DFT results

## α-cristobalite SiO2(101) with 4.9 single silanols per nm², band of the bend of OH bonded to Hf and Si (the lower in wavenumber of 2 such; one mode per cell) at the reacting site before the step Hf-O-H* + TiCl4 → Hf-O-TiCl3* + HCl (earlier: HfCl4 binds at O-H and loses Cl as HCl, then H2O replaces the grafted group's Cl with OH, releasing HCl (three times)), 1.6 nm² cell
r²SCAN+rVV10 results
remark: not checked against measurements; less sure, as it couples to atoms that were held
out-of-plane IR intensity per cell: 16 km/mol